Calculated properties

anti-CdI2-type Ta2C
functional: DFT-LDA
remark: doubtful
mean Fermi velocity: 3.971 10⁵ m/s